- CaYMn2Si2 [P4mm, tetragonal]: r2SCAN meta-GGA epitaxial strain on iron (001) at the optimal symmetry-conserving lattice match 0.9 %, smallest commensurate supercell area on Fe(001) with at most 2% strain 16 Å², misfit strain for the best simple symmetry-preserving match to Fe(001) 0.9 %, misfit strain for the best simple lattice match to Fe(001) 0.9 %
- Zn2NiCo2Se5 [P-4m2]: r2SCAN meta-GGA epitaxial strain on iron (001) at the optimal symmetry-conserving lattice match 3.1 %, smallest commensurate supercell area on Fe(001) with at most 2% strain 140 Å², misfit strain for the best simple lattice match to Fe(001) 3.1 %